First-principles data

TaCo3B2 (Cmmm), no spin by DFT-PBE -> D_calc 10.72 g cm⁻³, cohesive energy per atom 6.42 eV/atom, N(EF) 0.62 per eV per atom
MgSnAsP (I212121) by r2SCAN+rVV10 -> D_calc 3.97 g cm⁻³, ΔE vs. competing phases 3 meV per atom, cohesive energy per atom 3.37 eV/atom
BaCa2Br6 (Pnma) by r2SCAN+rVV10 -> D_calc 3.75 g cm⁻³, ΔE vs. competing phases 14 meV per atom, cohesive energy per atom 4.09 eV/atom
Ra2LaSbO6 (Fm-3m) by hybrid DFT (HSE06) -> calculated E_gap 5.47 eV